Formula  Symmetry  Case  Method  Remark  Most stable charge state (at the core, Fermi level at mid-gap) [e]  Most stable charge state (in the bulk, Fermi level at mid-gap) [e]  Transition level above the bulk valence band (+2/0, at the core) [eV]  Transition level above the bulk valence band (+3/+2, in the bulk) [eV]  Transition level above the bulk valence band (+2/0, in the bulk) [eV]
carborundum (SiC)  F-43m, #216  interstitial Si at the Si core of the 90° Shockley partial, Burgers vector 1/6⟨112⟩, line along ⟨110⟩, glide plane (111), core structure: glide set, with the double-period reconstruction, one defect per 12.3 Å of line  HSE06 on r2SCAN geometries  not checked against measurements; an electronic state is unsure  2  3  1.66  1.75  1.85